First-principles data

crystal; symmetry; case; method; result
Ta2BTe2; P-3m1; -; r²SCAN+rVV10; "density 10.17 g/cc; signed distance to the hull of all other phases (positive above) 59 meV atom⁻¹; E_coh 6.16 eV atom⁻¹; density of states at the Fermi level 0.61 per eV per atom"
GdPtIn; P-62m; -; r2SCAN; "density 11.70 g/cc; signed distance to the hull of all other phases (positive above) -96 meV atom⁻¹; E_coh 5.12 eV atom⁻¹; density of states at the Fermi level 0.51 per eV per atom"
CaNbO3; P-1; -; r2SCAN; "density 4.61 g/cc; signed distance to the hull of all other phases (positive above) 98 meV atom⁻¹; E_coh 6.43 eV atom⁻¹"
Be11Si2B6; C222; -; PBE; "density 2.36 g/cc; signed distance to the hull of all other phases (positive above) 44 meV atom⁻¹; E_coh 4.61 eV atom⁻¹; density of states at the Fermi level 0.02 per eV per atom"
rhombohedral Ba2BiSbO6; -; non-spin-polarized; r²SCAN+rVV10; "density 7.49 g/cc; E_coh 5.00 eV atom⁻¹"
LaAgAl; Pnma; -; r2SCAN; "density 6.36 g/cc; signed distance to the hull of all other phases (positive above) 39 meV atom⁻¹; E_coh 3.86 eV atom⁻¹; density of states at the Fermi level 0.78 per eV per atom"
InSn2I4Cl; Fmm2; -; r²SCAN+rVV10; "density 5.23 g/cc; signed distance to the hull of all other phases (positive above) 39 meV atom⁻¹; E_coh 2.71 eV atom⁻¹"
Rb2ZnPdF6; I4/m; -; r²SCAN+rVV10; "density 4.94 g/cc; E_coh 3.78 eV atom⁻¹"